Q: What does SevenNet-l3i5 (machine-learned potential) give for YPdSn [P-62m]?
A: The bulk modulus is 91 GPa.

Task: estimate the HISS+SOC result for RbAu2PS4 [I222].
Answer: bulk modulus 17 GPa

Task: estimate the LDA result for La3CoSn [Pm-3m].
Answer: bulk modulus 57 GPa

Q: What does PET-OMat-S (machine-learned potential) give for LuRhAu2 [P4/mmm]?
A: The bulk modulus is 138 GPa.

Task: estimate the r2SCAN result for Co3CuAl2 [P4mm] (remark: doubtful).
Answer: bulk modulus 131 GPa

Q: What does SevenNet-l3i5 (machine-learned potential) give for Y4ZrNbZn6 [C2/m]?
A: The bulk modulus is 78 GPa.

Q: What does r2SCAN+rVV10 give for TiNb3S5Se3 [P3m1]?
A: The bulk modulus is 43 GPa.

Task: estimate the PBE0 result for LaInSe2 [P21].
Answer: bulk modulus 26 GPa

Task: estimate the SevenNet-l3i5 (machine-learned potential) result for CsLiSeO4 [F-43m].
Answer: bulk modulus 32 GPa

Q: What does PET-OMat-S (machine-learned potential) give for ordered Ga1.5Al0.5PN [Pmm2]?
A: The bulk modulus is 107 GPa.

Task: estimate the PBEsol result for In4Ga3AlP8 [P-4m2].
Answer: bulk modulus 75 GPa

Q: What does MACE-MPA-0 (machine-learned potential) give for Sc6AlFeO2 [Fm-3m]?
A: The bulk modulus is 81 GPa.

Task: estimate the PBEsol result for Pb2AlTaO6 [Pmm2].
Answer: bulk modulus 188 GPa

Task: estimate the PBEsol result for Ba2P [Fm-3m].
Answer: bulk modulus 33 GPa

Q: What does r2SCAN give for Al2CS [P-4m2]?
A: The bulk modulus is 123 GPa.

Task: estimate the HSE06 result for RhSn2 [Fm-3m].
Answer: bulk modulus 118 GPa

Task: estimate the PBEsol result for MgScIrCu [F-43m].
Answer: bulk modulus 126 GPa

Q: What does PBEsol give for MgNi2Al [Fm-3m]?
A: The bulk modulus is 134 GPa.

Q: What does PBEsol give for CsRbCdZrO4 [I-4]?
A: The bulk modulus is 42 GPa.

Q: What does PBEsol give for RbLiTeBr6 [P312]?
A: The bulk modulus is 11 GPa.

Q: What does MACE-MPA-0 (machine-learned potential) give for Ta2HfVN4 [P4mm]?
A: The bulk modulus is 311 GPa.

Q: What does PBEsol give for Zr2Fe2Al [Immm]?
A: The bulk modulus is 156 GPa.

Task: estimate the PET-OMAD-S (machine-learned potential) result for Sr4GeS5 [I4/mmm].
Answer: bulk modulus 55 GPa

Q: What does PBEsol give for CaGa2O4 [P21]?
A: The bulk modulus is 50 GPa.

Task: estimate the PBEsol result for La2RuC [Immm].
Answer: bulk modulus 46 GPa

Q: What does SevenNet-l3i5 (machine-learned potential) give for Er2SbO2 [I4/mmm]?
A: The bulk modulus is 74 GPa.

Task: estimate the PET-OMat-S+D3(BJ) (machine-learned potential) result for ordered BeCd0.5Hg0.5Te2 [I-4].
Answer: bulk modulus 50 GPa

Task: estimate the PET-OMat-S (machine-learned potential) result for Sr3CuAg2As3 [R32].
Answer: bulk modulus 49 GPa

Q: What does r2SCAN give for ordered InP0.4As0.4Sb0.2 [I-4m2]?
A: The bulk modulus is 58 GPa.

Task: estimate the PET-OMAD-S (machine-learned potential) result for Ga4Al3Sb7 [R3m].
Answer: bulk modulus 48 GPa

Q: What does Stillinger-Weber (force field) give for ordered Cd0.5Hg0.5S0.5Te0.5 [Pm]?
A: The bulk modulus is 50 GPa.

Q: What does PBEsol give for GaB3N4 [P-43m]?
A: The bulk modulus is 316 GPa.